When a surface Mo atom (bonded to 10 Mo, and to 3 C of the adsorbate; level with the adsorbate-free surface's top heavy atom) beside intact adsorbed RuCp2 on clean Mo(110) surface (areal coverage of 0.89 per square nanometer) is calculated with r²SCAN+rVV10 (remark: partly dissociated, with a bond stretched by over 18%), the shortest Mo-Mo bond distance is 2.68 Å, the Mo-Mo bond length (max) is 3.15 Å, the d_min(Mo_surf–C_ads) is 2.14 Å and the largest Mo(surface)–C(adsorbate) bond distance is 2.49 Å.